First-principles data

r2SCAN on r2SCAN+rVV10 geometries predicts that a surface Ir atom (bonded to 9 Ir, and to W of the adsorbate; level with the adsorbate-free surface's top heavy atom; one of 3 alike) beside the adsorbed product of the step W(CO)5* → W(CO)4* + CO* (earlier: W(CO)6 dissociates at its bond to CO) on bare Ir(111) (coverage 0.98 per nm²) (remark: the product may have lower forms) has an initial-state Bader charge of Ir (no core hole) of -0.20 e, a Bader charge on core-ionised Ir, counting the hole's positive charge of -0.35 e and a spread of initial-state Ir 4f7/2 binding-energy shifts over like sites (maximum minus minimum) of 0.15 eV.